formula; space group; case; method; remark; result
KTl2NbSe4; I-42m; -; vdW-DF-cx; -; formation energy -0.81 eV/atom
trigonal GeSiC; P3m1; at a pressure of 12 GPa; GFN1-xTB (tight binding); without LO-TO splitting; highest zone-center phonon frequency 722 cm-1